Calculations on Lu2AgCuTe4 (space group Cm) with r²SCAN+rVV10 yield a total magnetic moment per atom of 0.00 μB/atom.
With DFT-PBEsol, we obtain for Cr$_2$B$_3$ (space group Cmcm) a total magnetic moment per atom of 0.00 μB/atom.
Calculations on Lu$_3$NiGa$_3$Ge$_2$ (space group P$\bar{6}$2m) with DFT-r2SCAN yield a total magnetic moment per atom of 0.00 μB/atom.
With DFT-r2SCAN, we obtain for GdNi$_3$B$_2$ (space group P6/mmm) a total magnetic moment per atom of 1.30 μB/atom.
With r²SCAN+rVV10, we obtain for ZrSeS (space group P$\bar{3}$m1) a total magnetic moment per atom of 0.00 μB/atom.
Calculations on SrCu2Sb2 (space group P4/nmm) with DFT-r2SCAN yield a total magnetic moment per atom of 0.00 μB/atom.
Calculations on Cs2CdGe4 (space group Imm2) with r²SCAN+rVV10 yield a total magnetic moment per atom of 0.00 μB/atom.
With DFT-r2SCAN, we obtain for HgIn$_2$Ga (space group R$\bar{3}$m) a total magnetic moment per atom of 0.00 μB/atom.
With DFT-r2SCAN, we obtain for CuS (space group Amm2) a total magnetic moment per atom of 0.00 μB/atom.
With HSE06+D3, we obtain for Zn$_4$Se$_2$I$_3$Br (space group C2) a total magnetic moment per atom of 0.00 μB/atom.
Calculations on IrPS (space group P213) with DFT-r2SCAN yield a total magnetic moment per atom of 0.00 μB/atom.
Calculations on RbCd(NO$_2$)$_3$ (space group R3) with DFT-HSE06 yield a total magnetic moment per atom of 0.00 μB/atom.
With DFT-PBEsol, we obtain for Na3Cu4Se4 (space group P2/m) a total magnetic moment per atom of 0.00 μB/atom.
With r²SCAN+D4, we obtain for I2O5 (space group Cmc21) a total magnetic moment per atom of 0.00 μB/atom.
Calculations on Ru3Rh4P4 (space group P-6m2) with DFT-r2SCAN (remark: the magnetic order is undecided) yield a total magnetic moment per atom of 0.00 μB/atom.
With optB86b-vdW, we obtain for PbPtI$_6$ (space group R$\bar{3}$) a total magnetic moment per atom of 0.00 μB/atom.
Calculations on LaAl (space group Cmcm) with DFT-PBE yield a total magnetic moment per atom of 0.00 μB/atom.
Calculations on LiAlP$_2$S$_6$ (space group P$\bar{3}$1c) with r²SCAN+rVV10 yield a total magnetic moment per atom of 0.00 μB/atom.
Calculations on SnTaS$_2$ (space group P6$_3$/mmc) with vdW-DF3-opt2 yield a total magnetic moment per atom of 0.00 μB/atom.
Calculations on C15 TiBe$_2$ with DFT-PBE yield a total magnetic moment per atom of 0.37 μB/atom.
With DFT-PBE, we obtain for NaLiAu (space group Pnma) a total magnetic moment per atom of 0.00 μB/atom.
Calculations on CaZr$_2$N$_3$ (space group Immm) with DFT-PBEsol yield a total magnetic moment per atom of 0.00 μB/atom.
With r²SCAN+rVV10, we obtain for Na$_2$InBr$_3$ (space group P4/nmm) a total magnetic moment per atom of 0.00 μB/atom.
Calculations on Li2MgIr2 (space group I4/mmm) with r²SCAN+rVV10 (remark: the magnetic order is undecided) yield a total magnetic moment per atom of 0.07 μB/atom.